First-principles data

Sr2MgWO6 [I4/m], (100) surface, 8.2 Å film / r²SCAN / surface energy: 1.52 J/m²
Ru2GaAl [P4/mmm], (110) slab, 6.3 Å thick / WC (remark: doubtful: it includes the strain energy of another functional's geometry) / surface energy: 2.17 J/m²
monoclinic hafnium(IV) oxide [P21/c], (001) slab, 7.8 Å thick / SevenNet-0 (machine-learned potential) / surface energy: 1.29 J/m²
Pt3In2 [P63/mmc], (0001) surface, 13.7 Å film / GGA-PBEsol / surface energy: 1.20 J/m²
W4BO [I-4m2], (100) slab, 8.7 Å thick / RPBE (remark: doubtful: it includes the strain energy of another functional's geometry) / surface energy: 1.85 J/m²
titanium(IV) oxide-B, (100) slab, 11.6 Å thick / PBE+U / surface energy: 0.80 J/m²; vs expt.: TiO2 (rutile, P42/mnm): mean surface energy = 2.2 J/m² (calorimetry)
In4AlP5 [Imm2], (100) surface, 4.1 Å film / PBE+D3 (remark: doubtful: it includes the strain energy of another functional's geometry) / surface energy: 0.69 J/m²
rocksalt scandium monoantimonide, (001) slab, 14.7 Å thick / MACE-MPA-0 (machine-learned potential) / surface energy: 0.54 J/m²
wurtzite CdS [P63mc], (11-20) surface, 8.3 Å film / r²SCAN / surface energy: 0.42 J/m²
HfNi2Si2 [I4/mmm], (100) surface, 5.6 Å film / GGA-PBE (remark: doubtful: it includes the strain energy of another functional's geometry) / surface energy: 2.21 J/m²
WTiC2 [R-3m], (10-10) surface, 5.3 Å film / GGA-PBE / surface energy: 3.11 J/m²
HfZrO4 [Pmmn], (010) surface, 5.3 Å film / GGA-PBE (remark: doubtful: it includes the strain energy of another functional's geometry) / surface energy: 1.66 J/m²
ScGaN2 [P3m1], (11-20) surface, 6.8 Å film / GGA-PBE / surface energy: 1.29 J/m²
tungsten diphosphide [Cmc21], (010) slab, 22.4 Å thick / LDA (remark: doubtful: it includes the strain energy of another functional's geometry) / surface energy: 1.83 J/m²
cubic aluminium nitride [F-43m], (110) slab, 9.3 Å thick / LDA (remark: doubtful: it includes the strain energy of another functional's geometry) / surface energy: 2.56 J/m²
face-centered cubic hafnium metal, (110) slab, 9.4 Å thick / CHGNet 0.3.0 (machine-learned potential) / surface energy: 1.51 J/m²
ZrTi2N3 [Immm], (001) slab, 9.2 Å thick / r²SCAN / surface energy: 2.99 J/m²
hcp nickel, (10-10) slab, 8.6 Å thick / r²SCAN (remark: doubtful: it includes the strain energy of another functional's geometry) / surface energy: 2.11 J/m²; vs expt.: Ni (Fm-3m): mean surface energy = 2.28 J/m² (solid-vapor surface)
TiNiGe [Pnma], (100) slab, 12.4 Å thick / GGA-PBEsol / surface energy: 2.54 J/m²
K2NiF4-type distrontium titanate, (001) slab, 18.8 Å thick / GGA-PBE (remark: doubtful: it includes the strain energy of another functional's geometry) / surface energy: 0.61 J/m²
WMo [P21/m], (001) slab, 5.2 Å thick / AM05 (remark: doubtful: it includes the strain energy of another functional's geometry) / surface energy: 3.46 J/m²
Ga3AlAs3Sb [P3m1], (11-20) surface, 10.3 Å film / GGA-PBE / surface energy: 0.45 J/m²
Pt2Pd3 [C2/m], (100) slab, 4.0 Å thick / MACE-MPA-0 (machine-learned potential) / surface energy: 1.56 J/m²
MgLiBi [F-43m], (110) slab, 11.4 Å thick / BLYP (remark: doubtful: it includes the strain energy of another functional's geometry) / surface energy: 0.17 J/m²